First-principles data

compound & symmetry & functional & excess of the minimum direct energy gap over E$_g$ as predicted by the optimally tuned hybrid [eV] \\
\hline
TlI & Fm-3m & an optimally tuned hybrid (PBE-based, with a spin-orbit correction) & 0.00 \\
Y2WO6 & P2/c & an optimally tuned hybrid (PBE-based, with a spin-orbit correction) & 0.00 \\